Y₂PtTe (R3m), (112̄0) surface, 12.4 Å thin film by HSE06 => density of states within about 0.2 eV of the Fermi level 0.261 states/eV per atom
sodium fluorotitanate (P3̄1m) by DD-PBE0 => calculated widest gap near the Fermi level 10.70 eV, calculated gap between filled and empty levels 10.70 eV
Pd₃AuSn (C2/c), (001) surface, 4.6 Å thin film by PBEsol => surface energy 1.22 J/m²
RhPdNiAl (F4̄3m), (110) surface, 8.4 Å thin film by HSE06 => magnetic moment 0.35 μB per atom
TaNi₄Ga (C2/m) by HSE06 => density of states within about 0.2 eV of the Fermi level 0.314 states/eV per atom
CsGaCl₃ (P1̄), (010) surface, 13.3 Å thin film by PBEsol => ionization energy 5.90 eV
Mg₃Y₃PtPd₂ (P31m), neutral Mg-on-Pd antisite, 54-atom cell, μ_i = μ_i(pure element) by LAK (remark: doubtful: it includes the strain energy of another functional's geometry) => formation energy 2.40 eV
calcium orthovanadate (C2/m) by PBEsol => lattice constant a 9.836 Å, lattice constant b 5.474 Å, lattice constant c 6.777 Å, β of the conventional cell 114.1 °